DFT results

crystal	symmetry	theory	formation energy [eV/atom]
monoclinic Na$_4$Eu$_2$SnAs$_4$	Cc	PBE+U	-0.67